Sc4BBi2 (I4/mmm, tetragonal) | SevenNet-l3i5 (machine-learned potential) (remark: without LO-TO splitting) | ω_max(Γ): 592 cm-1
GaZnAgSe3 (Cm, monoclinic) | SevenNet-0 (machine-learned potential) (remark: without LO-TO splitting) | ω_max(Γ): 232 cm-1
Al2MoWN4 (P3m1, trigonal) | GGA-PBEsol (remark: without LO-TO splitting) | ω_max(Γ): 825 cm-1
Zn6Cu2Mn (C2/m, monoclinic) | PET-OMat-S (machine-learned potential) (remark: not the ground state; without LO-TO splitting) | ω_max(Γ): 215 cm-1
HfLi2Na2O4 (C2/m, monoclinic) | GGA-PBEsol (remark: without LO-TO splitting) | ω_max(Γ): 632 cm-1
Ta3GeSi5 (C2, monoclinic) | SevenNet-l3i5 (machine-learned potential) (remark: without LO-TO splitting) | ω_max(Γ): 375 cm-1
V3Ru4Ni (I4/mmm) | GGA-PBEsol (remark: without LO-TO splitting) | ω_max(Γ): 307 cm-1
RuRhAlSi (F-43m) | PET-MAD-S 1.6 (machine-learned potential) (remark: without LO-TO splitting) | ω_max(Γ): 340 cm-1
Sc2Sb2Se3Te3 (Cm, monoclinic) | PET-OMAD-S+D3(BJ) (machine-learned potential) (remark: without LO-TO splitting) | ω_max(Γ): 269 cm-1
HgGeSe (Pmn21) | GGA-PBEsol (remark: without LO-TO splitting) | ω_max(Γ): 191 cm-1
TaNaN2 (I-42d, tetragonal) | PET-MAD-S 1.6 (machine-learned potential) (remark: without LO-TO splitting) | ω_max(Γ): 883 cm-1
ScY2N3 (Immm, orthorhombic) | GGA-PBEsol (remark: without LO-TO splitting) | ω_max(Γ): 529 cm-1